Simulation summary

According to DFT-HSE06, Np4As3P (Im-3m) (remark: doubtful: it includes the strain energy of another functional's geometry) has a mixing enthalpy with respect to Pm3̄m NpAs and Pm3̄m NpP of 9.640 meV atom⁻¹.